Crystal & Space group & System & Functional & Remark & ΔH$_{f}$ [eV/atom] & experimental value \\
\hline
Cs$_{2}$PtHgBr$_{6}$ & I4/mmm & - & PET-OMat-S (machine-learned potential) & - & -1.10 & - \\
bixbyite indium oxide & - & - & r²SCAN+D3(BJ)-ATM & doubtful: it includes the strain energy of another functional's geometry & -1.88 & formation enthalpy = -925.27 kJ/mol, or -1.918 eV/atom (298 K) \\
Mn3IrRhSe8 & Cm & - & PBEsol & not the ground state & -0.31 & - \\
TaIr & I4$_{1}$/amd & - & mBEEF & doubtful: it includes the strain energy of another functional's geometry & -0.52 & - \\
La3Pt3Ni & Imm2 & - & r2SCAN & - & -1.03 & - \\
Mg$_{2}$GeSe$_{4}$ & Fd-3m & - & PET-MAD-S 1.6 (machine-learned potential) & - & -0.89 & - \\
Ca$_{3}$SiO & Imma & - & PBEsol+D3 & - & -1.70 & - \\
W$_{3}$TaMo$_{2}$Al$_{2}$ & Pmm2 & - & LDA & - & -0.18 & - \\
InAu3 & Fm-3m & - & PET-OMAD-S (machine-learned potential) & - & -0.09 & - \\
HgZnSSe & Cm & - & HSE06 & - & -0.55 & - \\
NaAgGa$_{2}$Se$_{4}$ & I-4 & - & WC & doubtful: it includes the strain energy of another functional's geometry & -0.59 & - \\
Cd$_{3}$In$_{2}$O$_{6}$ & R3m & - & r2SCAN & - & -1.44 & - \\
SrMg$_{6}$Al$_{2}$ & P4/mmm & - & HSE06 & - & -0.09 & - \\
Ta$_{2}$AuAl & P4mm & - & r²SCAN+SOC & doubtful: it includes the strain energy of another functional's geometry & -0.20 & - \\
ScRh$_{2}$Si$_{2}$ & I4/mmm & - & HSE06 & doubtful: it includes the strain energy of another functional's geometry & -1.24 & - \\
GaAl$_{4}$P$_{2}$As$_{3}$ & Imm2 & - & r2SCAN & - & -0.63 & - \\
CaNi$_{4}$Sb$_{2}$ & I4/mcm & - & r²SCAN+rVV10 & - & -0.38 & - \\
CaHf2Ir2 & I4/mmm & - & optB86b-vdW & doubtful: it includes the strain energy of another functional's geometry & -0.77 & - \\
MnP-type palladium monogermanide & - & - & r²SCAN+SOC & doubtful: it includes the strain energy of another functional's geometry & -0.42 & - \\
La$_{3}$CuSiS$_{7}$ & P6$_{3}$ & - & LDA & doubtful: it includes the strain energy of another functional's geometry & -1.80 & - \\
TiTa3NbC4 & Cm & - & r2SCAN & - & -0.81 & - \\
Cu$_{2}$Hg$_{4}$Al$_{2}$TeSe$_{7}$ & Pm & - & LDA & doubtful: it includes the strain energy of another functional's geometry & -0.35 & - \\
LiHTe & Pmc2$_{1}$ & - & r²SCAN+D4 & doubtful: it includes the strain energy of another functional's geometry & -0.50 & - \\
Co$_{2}$Al$_{3}$Ga & Pn-3m & - & WC & doubtful: it includes the strain energy of another functional's geometry & -0.27 & - \\
Sn$_{2}$Ge$_{8}$Se$_{3}$S$_{3}$Te$_{4}$ & Amm2 & - & MS2 & doubtful: it includes the strain energy of another functional's geometry & -0.14 & - \\
Cu2ZnIn2Se2S3 & Cm & - & r²SCAN+D4 & doubtful: it includes the strain energy of another functional's geometry & -0.68 & - \\
Al$_{2}$GeTe & I-42d & - & BEEF-vdW & - & -0.19 & - \\
FrCuO2 & Cmcm & - & r²SCAN+D4 & - & -1.11 & - \\
GeBi$_{2}$Se$_{4}$ & R-3m & two-dimensional (2D) nanosheet, 1-layer slab & r²SCAN+rVV10 & - & -0.32 & - \\
Y3ScRh4Te4 & P-43m & - & MACE-MPA-0+D3(BJ) (machine-learned potential) & - & -1.11 & - \\
Ca3Ag6SnSi5 & Fmm2 & - & PET-MAD-S 1.6 (machine-learned potential) & - & -0.28 & - \\
OsRu$_{2}$Pd$_{4}$ & C2/m & - & LDA & doubtful: it includes the strain energy of another functional's geometry & 0.15 & - \\